Computed values

Crystal & Case & Method & Remark & Result \\
\hline
(101) face of α-cristobalite (SiO₂) bearing 4.9 single silanols (≡Si–OH) per square nanometre & reaction O-WF5* + MeOH → O-WF4(OMe)* + HF (co-reactant's ligand exchange; following O-H* + WF6 → O-WF5* + HF; the grafted W is bonded to one O of the surface), 1.63 nm² supercell & transition-state theory on HSE06-D3(BJ)//r2SCAN+rVV10 & r2SCAN+rVV10 missed its lab check on barriers & log10 of the rate of crossing the barrier in s⁻¹ (from the gas at 1 Torr, per free site, 100 °C) -3.6; log10 of the rate of crossing the barrier in s⁻¹ (from the gas at 1 Torr, per free site, 200 °C) -2.9; log10 of the rate of crossing the barrier in s⁻¹ (from the gas at 1 Torr, per free site, 300 °C) -2.5; log10 of the rate of crossing the barrier in s⁻¹ (from the gas at 1 Torr, per free site, 400 °C) -2.2; log10 of the rate constant of crossing the barrier in s⁻¹ (from the adsorbed state, 100 °C) -3.2; log10 of the rate constant of crossing the barrier in s⁻¹ (from the adsorbed state, 200 °C) -0.4 \\
Ge(111) with one H bonded to every outermost Ge atom & etch step (*Ge)3GeBr + H2O(g) → (*Ge)2GeBr(OH) + *GeH (H2O breaking the Ge-Ge back bond), 1.25 nm² surface cell & transition-state theory on r2SCAN+rVV10 & this method missed its lab check on barriers & log10 of the rate of crossing the barrier in s⁻¹ (from the gas at 1 Torr, per free site, 25 °C) -30.6; log10 of the rate of crossing the barrier in s⁻¹ (from the gas at 1 Torr, per free site, 250 °C) -16.4; log10 of the rate of crossing the barrier in s⁻¹ (from the gas at 1 Torr, per free site, 600 °C) -8.8; log10 of the rate constant of crossing the barrier in s⁻¹ (from the adsorbed state, 25 °C) -24.8; log10 of the rate constant of crossing the barrier in s⁻¹ (from the adsorbed state, 250 °C) -9.6 \\